{"compound": "orthorhombic CdHg2S2Se", "space_group": "#36", "system": "3 GPa", "method": "HSE06 hybrid DFT", "volume [Å³/atom]": 26}
{"compound": "monoclinic CaMnCl4", "space_group": "#10", "method": "rev-vdW-DF2", "net magnetic moment [μB/atom]": 0.8}
{"compound": "tetragonal Rb2CaCl2I2", "space_group": "#139", "method": "PET-MAD-S 1.6 (machine-learned potential)", "remark": "without LO-TO splitting", "highest zone-center phonon frequency [cm-1]": 281}
{"compound": "Si4Ge3Sn", "space_group": "Pmm2", "system": "+4.5% biaxial strain in the (010) plane, other dimensions held", "method": "r2SCAN meta-GGA", "mean distance to the nearest neighbour [Å]": 2.478, "shortest distance from Sn to its first shell of neighbours [Å]": 2.625, "longest distance from Sn to its first shell of neighbours [Å]": 2.629}
{"compound": "tetragonal Ir4Cu3Al", "space_group": "#139", "method": "r2SCAN meta-GGA", "density [g/cm³]": 15.70, "mean distance to the nearest neighbour [Å]": 2.552, "lattice constant a [Å]": 4.184, "lattice constant c [Å]": 11.92, "mean distance from the Ir site to its 12 nearest neighbours [Å]": 2.698}
{"compound": "tetragonal PdNi2Sn", "space_group": "#123", "method": "HSE06 hybrid DFT", "density of states within about 0.2 eV of the Fermi level [states/eV per atom]": 0.267, "mean Fermi velocity [10⁵ m/s]": 3.643}
{"compound": "YIr3Si2", "space_group": "P6/mmm", "method": "DFT-LDA", "density of states within about 0.2 eV of the Fermi level [states/eV per atom]": 0.306}
{"compound": "tetragonal HgPb4SSe4", "space_group": "#87", "method": "rSCAN", "remark": "doubtful: it includes the strain energy of another functional's geometry", "formation energy [eV/atom]": -0.6}
{"compound": "tetragonal Y4Rh2Co2BC", "space_group": "#139", "method": "DFT (PBEsol)", "net magnetic moment [μB/atom]": 0.1}
{"compound": "cubic La3RuPb", "space_group": "#221", "method": "SOGGA", "formation energy [eV/atom]": -0.3}
{"compound": "monoclinic SnPb2STe2", "space_group": "#15", "method": "HSE06 hybrid DFT", "calculated band gap [eV]": 0.5}
{"compound": "orthorhombic BaCoBi2", "space_group": "#63", "method": "r2SCAN meta-GGA", "density of states within about 0.2 eV of the Fermi level [states/eV per atom]": 0.642, "spin polarisation near the Fermi level [%]": -50.15, "largest spin moment on one atom [μB]": 1.175}